DFT results

According to r2SCAN, H at an interstitial site in low-density amorphous InGaZnO4, ρ = 5.24 g cm⁻³ (in charge state +1, bonded as H–O(In)2(Zn) with O–In 2.14, 2.16 Å and O–Zn 2.26 Å, next O 1.83 Å from H) (remark: a learned potential made the glass; this method's wavenumbers just missed their lab check) has a harmonic O–H stretch wavenumber of 3378 cm^-1, a d(O–H) of 0.984 angstrom and a Bader atomic charge of H of 0.62 e.

According to r2SCAN+rVV10, the band of the torsion of OH bonded to Mo (one mode per cell) at the reacting site after the step O-MoCl4* + H2O + H2O → O-MoCl3(OH)* + HCl + H2O (earlier: MoCl5 binds at O-H and loses Cl as HCl) on Q³ α-cristobalite SiO2(101) surface (4.9 SiOH nm⁻²) (cell covering 1.6 square nanometres) (remark: such values missed their lab check in r2SCAN+rVV10; the product may have lower forms) has a harmonic frequency of 541 cm^-1 and a harmonic wavenumber after deuteration (H → D) of 400 cm^-1.